{"compound": "hydroxylated α-cristobalite SiO2(101) (single silanols, 4.9 OH/nm²)", "system": "band of the O-H stretch of OH bonded to Si (the higher in wavenumber of 2 such; one mode per cell) at the reacting site after the step O-SiMe3* + Al2Me6 → O-Al2Me5* + SiMe4 (earlier: SiMe3(NMe2) binds at O-H and loses NMe2 as HNMe2), lateral cell size 1.6 nm²", "method": "rev-vdW-DF2", "remark": "not checked against measurements; the product may have lower forms", "surface-normal component of the infrared intensity per cell [km/mol]": 29}
{"compound": "amorphous Hf2Si2O5N2", "system": "reaction Hf-O + NH3 → Hf-NH2 + H-O of one molecule with one Hf-O bond, at one 2.24 Å bond picked for a low transition state, with the attacked Hf bonded to 6 O, and the leaving O to 1 Si and 2 Hf at angles of 98° and 142° to the bond", "method": "rev-vdW-DF2 on r2SCAN+rVV10 geometries", "remark": "not checked against measurements; a learned potential made the glass; other bonds change too; the search is unsure in glasses with a metal; includes a lasting rearrangement of the glass", "encounter complex energy relative to the infinitely separated molecule and glass [eV]": -0.47}
{"compound": "Ge(111):H (1 H per top Ge)", "system": "etch step (*Ge)GeBr3 + HCl(g) → *GeH + GeBr3Cl(g) (HCl breaking the last Ge-Ge back bond), periodic slab with a lateral area of 1.25 nm²", "method": "HSE06-D3(BJ)//r2SCAN+rVV10", "remark": "not checked against measurements", "reactant adsorption energy (negative if bound) [eV]": -0.29, "E(separated products) − E(separated reactants) [eV]": 0.76, "E(adsorbed products) − E(separated reactants) [eV]": 0.24, "E_des of the gaseous product [eV]": 0.52}
{"compound": "amorphous phase of Nb2O5", "system": "reaction Nb-O + H2 → Nb-H + H-O of one molecule with one Nb-O bond, local environment of one typical 1.89 Å bond before the molecule approaches: 7 O around the attacked Nb, 2 Nb around the departing O, with a 139° bond angle at the latter", "method": "r2SCAN+rVV10", "remark": "a learned potential made the glass", "Bader atomic charge Q of the attacked niobium centre [e]": 2.85, "leaving O Bader charge [e]": -1.13}
{"compound": "a-In-Ga-O (cation ratio In:Ga = 3:1)", "system": "O atom (of those within 4 Å) whose 1s level changes most at an O vacancy (charge 0)", "method": "r2SCAN with a full core hole", "remark": "such values missed their lab check; a learned potential made the glass; some sites may ionize in a larger cell; some sites aren't minima in HSE06; some sites include a lasting rearrangement of the glass", "highest O K-edge XAS centroid among 28 sites (528–548 eV window, 1 eV broadening, aligned to the experimental peak of ZnO) [eV]": 539.17, "1-standard-deviation spread in the center of gravity of the O K-edge absorption spectrum over 28 sites [eV]": 0.35, "O K-edge XAS centroid (528–548 eV, 1 eV broadening, calibrated to the measured ZnO peak), averaged over the 10 sites bonded to 2 In and 1 Ga [eV]": 538.35, "O K-edge XAS centroid (528–548 eV, 1 eV broadening, calibrated to the measured ZnO peak), averaged over the 3 sites bonded to 2 In and 2 Ga [eV]": 538.55, "O K-edge XAS centroid (528–548 eV, 1 eV broadening, calibrated to the measured ZnO peak), averaged over the 3 sites bonded to 3 In and 1 Ga [eV]": 538.15}
{"compound": "H diffusion along the coincidence interface of Ru(0001) with β-Si3N4(0001)", "system": "25:3 supercell match, relative rotation 30°, with the strain (2.6% and 2.6%) applied to Si3N4", "method": "PBEsol", "remark": "the same calculation in r2SCAN missed its lab check; an idealized interface", "segregation energy from the Ru lattice interior, most stable bulk site as reference (negative = stable segregation) [eV]": -0.63}
{"compound": "the reaction Ir(cod)(Cp)* → Ir(cyclo[CCH2CH2CHCHCH2CH2CH])(Cp)* + H* on Ir(211) precovered with 7.7 CO per nm²", "system": "1.82 nm² cell, cod: 1,5-cyclooctadiene", "method": "harmonic transition-state theory on RPBE//rev-vdW-DF2", "remark": "any barrier to entering the layer is left out; may be too fast, as any rise to the separated fragments isn't counted", "base-10 logarithm of the reaction probability per incident gas molecule at 300 °C, if not blocked by the layer": -24.4}
{"compound": "reaction C6H6* → cyclo[CCHCHCHCHCH]* + H* on Si-terminated Mo5Si3(110)", "method": "RPBE//rev-vdW-DF2", "remark": "not checked against measurements", "reaction energy E_rxn, non-interacting separate adsorbates [eV]": -0.61}
{"compound": "C occupying one Si site near the interface between (0001)-oriented 4H-SiC and its Al2O3 overlayer", "system": "within the 4H-SiC layer, 0.6 Å from its C-polar (000-1) face adjoining Al2O3 at interface 2, site bonded to 4 C", "method": "HSE06", "remark": "one site in one model; a metastable level; includes a wider rearrangement of the stack; this method missed its lab check", "0/-1 defect level measured down from the conduction-band bottom of 4H-SiC [eV]": 1.74, "ε(0/-1) − E_VBM, a-Al2O3 [eV]": 3.86, "energy from the 0/-1 transition level up to the amorphous Al2O3 CBM [eV]": 1.58}
{"compound": "cubic yttrium(III) oxide", "space_group": "Ia-3", "system": "chlorine atom occupying an oxygen lattice site (ClO), total magnetization (μB): 0 for q = +1, 1 for q = 0", "method": "DD-r2SCAN", "remark": "from an extrapolated curve; such values missed their lab check", "relaxation energy in charge state 0, from the equilibrium geometry of charge state +1 [eV]": 1.32, "Huang-Rhys parameter for charge state 0, from the relaxed geometry of charge state +1": 33}
{"compound": "aqueous cleavage of the Si-O bond of SiF-O at a bridgehead of the cage Si(OSiH2O)3SiH (a cluster model of SiO2) by F⁻", "system": "3 additional explicit water molecules, 1 M etchant, associative mechanism", "method": "ωB97M-V/SMD//B3LYP-D4", "remark": "this method missed its lab check", "electronic energy of the pre-reaction complex with respect to the separated reactants [kJ mol⁻¹]": -26.1, "electronic energy of TS1 (Si–F bond formation) relative to the isolated reactants [kJ mol⁻¹]": -24.7, "electronic energy ΔE of the addition intermediate referenced to the free reactants [kJ mol⁻¹]": -68.9, "electronic energy of the second saddle point (Si-O breaking) relative to the separated-reactant asymptote [kJ mol⁻¹]": -26.9, "electronic energy of the post-reaction complex with respect to the separated reactants [kJ mol⁻¹]": -85.9}
{"compound": "an extra Hf atom in hydrogenated amorphous silicon nitride (SiN:H) with 20% H", "system": "charge +4, Fermi level at mid-gap, mean over cells' lowest sites", "method": "r2SCAN", "remark": "not checked against measurements; the glass is a bond-switching model", "solution energy with bulk hafnium as the reference state [eV]": 4.33, "solution energy relative to a free Hf atom [eV]": -2.04}
{"compound": "wurtzite aluminium nitride", "system": "nitrogen self-interstitial paired with a gallium atom occupying an aluminum lattice site (N_i–Ga_Al), charge +1, spin 1, about Cs symmetry, nucleus: N with 4 Al at 1.84 to 1.91 Å, 3.63 Å from the atom with the most spin, mean of 2 alike", "method": "HSE06", "principal component of A(¹⁴N) with the smallest absolute value [MHz]": 2.12, "nitrogen-14 hyperfine interaction tensor eigenvalue with the middle absolute value [MHz]": 2.14, "¹⁴N hyperfine A-tensor eigenvalue with the largest absolute value [MHz]": 4.59, "core contribution to A_iso(¹⁴N) [MHz]": -0.64}
{"compound": "cubic indium sesquioxide", "system": "osmium atom occupying an indium lattice site (OsIn), charge +1, spin 1, on the In site with 6 O at a mean 2.18 Å, about Ci symmetry, nucleus: In with 6 O at 2.12 to 2.29 Å, 3.36 Å from the atom with the most spin, mean of 2 alike", "method": "DD-PBE0 on HSE06 geometries", "remark": "the isotropic part lacks core polarization", "indium-115 isotropic HFC constant [MHz]": 110, "b(¹¹⁵In) (A∥ = a + 2b) [MHz]": 3.41}
{"compound": "non-crystalline HfO2 with 6.7 F atoms per square nanometre", "system": "ligand transfer F* + CCl4 → Cl* + CFCl3, which hands Cl to a top Hf atom (originally bonded to 5 F and 1 O), lateral cell area of 1.19 nm²", "method": "RPBE//r2SCAN+rVV10", "remark": "r2SCAN+rVV10 missed its lab check on barriers; its electronic state is in doubt; one patch of a glass that a learned potential made; the barrier may be largely the molecule's release from another site; the saddle may be that of another motion; the surface is metastable, as it has a lower form", "E_a from the adsorbed state [eV]": 1.02, "ΔE_TS (relative to the separated reactants) [eV]": 1.39, "energy barrier of the back reaction from the adsorbed products [eV]": 0.89, "max_(i<j) (E_j − E_i) along the reaction path, including desorption [eV]": 1.39}
{"compound": "Pt(MeCp)Me3 adsorbed on bare Si(100), with buckled dimers (p(2×2))", "system": "coverage 0.85 per nm², intact", "method": "rev-vdW-DF2//r2SCAN+rVV10", "remark": "the same calculation in r2SCAN+rVV10 missed its lab check; partly dissociated, with a bond stretched by over 18%; at best metastable, as a reacted form is lower in r2SCAN+rVV10", "E_ads (negative for stable adsorption) [eV]": -2.68}
{"compound": "SiH(CH3)3 + GeH4 → SiH2(CH3)2 + GeH3CH3 (gas-phase ligand exchange)", "method": "PW6B95-D3(BJ)//ωB97X-D3(BJ)", "remark": "not checked against measurements", "enthalpy of reaction at 298 K [kJ mol⁻¹]": 16.6}
{"compound": "GaN in the flat-layer P6_3/mmc-type hexagonal structure (planarity imposed), with Li on 8.33% and Ti on 16.7% of cation sites", "system": "zero external stress, random alloy modelled by one Ga36Ti8Li4N48 SQS", "method": "r2SCAN+rVV10", "volume per cation site [Å3]": 21.99, "ratio of the c to the a lattice parameter": 1.352}
{"compound": "Si32P4O74 model of phosphosilicate glass with one phosphorus atom per eight silicon atoms", "system": "reaction Si-O + H2S → Si-SH + H-O of one molecule with one Si-O bond, for one representative 1.62 Å Si–O bond, attacked Si coordinated by 4 O, leaving O by 2 Si, Si–O–Si angle 141°", "method": "rev-vdW-DF2 on r2SCAN+rVV10 geometries", "remark": "the same calculation in r2SCAN+rVV10 missed its lab check on reaction energies; the glass is a bond-switching model; other bonds change too", "energy of reaction from the separated gas molecule and glass, negative when energetically favored [eV]": 1.49}
{"compound": "clean (001) facet of m-WO3", "system": "etch step Br2(g) → Br (on 1 O) + Br (on 1 W) (Br2 breaking its Br-Br bond), lateral cell area of 1.08 nm²", "method": "HSE06-D3(BJ)//r2SCAN+rVV10", "remark": "not checked against measurements", "E_a from the adsorbed state [eV]": 1.98, "ΔE_TS (relative to the separated reactants) [eV]": 1.37, "activation energy of the reverse reaction [eV]": 0.39, "effective barrier, defined as the largest rise from any state to a later state [eV]": 1.98}
{"compound": "hydroxylated wurtzite ZnO(0001) (5.6 bridging OH/nm²)", "system": "surface O atom (bonded to Zn, and to Si of the adsorbate; accepting an H bond from O; 0.7 Å above the adsorbate-free surface's top heavy atom) beside reacted Si2Cl6 (split into Cl5Si2 (on O) and Cl (on Zn)), surface coverage 0.92 nm⁻²", "method": "r2SCAN on r2SCAN+rVV10 geometries", "remark": "the slab has an unscreened polarization field; other products may be lower", "Bader effective charge of oxygen in the ground state [e]": -1.50, "Q_Bader of O (final state, incl. core-hole charge) [e]": -0.88}
{"compound": "single Cu adatom at an A step (with a square microfacet) of Zr(0001)", "method": "transition-state theory on r2SCAN+rVV10 with PBEsol's prefactor", "remark": "this method missed its lab check on barriers; the slab's magnetism may be an artefact; the prefactor is assumed, and may be tenfold off", "interlayer mass-transport rate per path, exchange mechanism, downward, at 25 °C [s⁻¹]": 2.1e+06, "interlayer mass-transport rate per path, exchange mechanism, downward, at 100 °C [s⁻¹]": 3.3e+07, "interlayer mass-transport rate per path, exchange mechanism, downward, at 250 °C [s⁻¹]": 7.7e+08, "interlayer mass-transport rate per path, exchange mechanism, downward, at 400 °C [s⁻¹]": 4.3e+09}
{"compound": "ZrB2", "space_group": "P6/mmm", "system": "Sb on Zr's site, rich limits set by the pure elements or spontaneous vacancies, ignoring other compounds", "method": "PBEsol on r2SCAN geometries", "remark": "not checked against measurements; may not be converged with the cell's size", "dissolution energy of Sb from bulk Sb (Zr-rich) [eV]": 7.37, "dissolution energy of Sb from bulk Sb (B-rich) [eV]": 4.12}
{"compound": "one Cl atom replacing one O atom in amorphous In-Ga oxide (In:Ga atomic ratio 2:1)", "system": "mean of the values at the individual sites", "method": "r2SCAN", "remark": "a learned potential made the glass; not checked against measurements; a lower hop is often missed; one hop doesn't show how mobile it is", "minimum Cl jump barrier, charge state +1 [eV]": 1.62}